Sc3Ni3Zn [Cmcm], (011) surface, no spin | r2SCAN | surface energy 1.61 J/m2
ErMnAl [Imma], (013) surface | r2SCAN | surface energy 1.45 J/m2
Ag<sub>2</sub>HgGeS<sub>4</sub>(010) [Pc] | r2SCAN | surface energy 0.19 J/m2
Rb<sub>2</sub>HgAsI<sub>6</sub>(111) [Fm-3m] | r²SCAN+rVV10 | surface energy 0.13 J/m2
SrLaFeO<sub>4</sub>(001) [I4mm] | r2SCAN (remark: may be polar) | surface energy 1.03 J/m2
Sb<sub>3</sub>Te<sub>2</sub>(01-15) [R-3m] | r²SCAN+rVV10 | surface energy 0.38 J/m2
BaSr<sub>2</sub>Y<sub>6</sub>O<sub>12</sub>(11-21) [P-6] | r2SCAN | surface energy 1.27 J/m2
orthorhombic ZnSiN<sub>2</sub>(110) [Pna2<sub>1</sub>] | r2SCAN | surface energy 2.08 J/m2
Y<sub>2</sub>AlGe<sub>3</sub>(201) [Pnma] | r2SCAN | surface energy 0.92 J/m2
Ta2Ru [I4/mmm], (001) surface | r2SCAN | surface energy 2.63 J/m2
2H-GaSb(10-12) | r2SCAN (remark: may be polar) | surface energy 0.69 J/m2
SrRuO<sub>4</sub>(001) [I4<sub>1</sub>/a] | r2SCAN | surface energy 0.44 J/m2